DFT results

* Cd₅Hg₂S₆Se (space group Imm2), uniaxial [100] strain of -2%: r²SCAN-L calculated band gap 0.46 eV
* Hf₂PSe₂ (space group R-3m): r²SCAN+D3(BJ) DOS within ~0.2 eV of EF 0.279 states/eV per atom
* YVO₄ (space group Cmcm): HSE06+BSE lowest direct exciton binding energy 1.729 eV, photon energy of the first optically allowed exciton resonance 3.308 eV, BSE refractive index at 589 nm 1.985 [experiment: YVO4 (tetragonal, I41/amd): refractive index = 2.1 (single crystal, average index)]
* MgHg₂Zn₂Te₅ (space group R3m): PET-OMat-S (machine-learned potential) formation enthalpy -0.41 eV/atom
* Li2BaCaAs2 (space group P-3m1): optB88-vdW elastic modulus C13 24.10 GPa, elastic modulus C33 67.18 GPa, elastic modulus C44 35.60 GPa, Poisson's ratio (Voigt–Reuss–Hill average) 0.192, longitudinal acoustic velocity (polycrystalline average) 4.711 km s⁻¹, isotropic aggregate VS 2.910 km s⁻¹
* GaBP₂ (space group P-4m2), under uniaxial strain of +1.6% in the [100] direction, other dimensions fixed: evGW@r²SCAN calculated direct band gap 1.612 eV
* Y3Ag2Ga (space group P4/mmm): DFT-HSE06 average volume per atom 23.8 Å³/atom
* CsLiZnSe₂ (space group I-4m2): DFT-r2SCAN (remark: without LO-TO splitting) ω_max(Γ) 369 cm^-1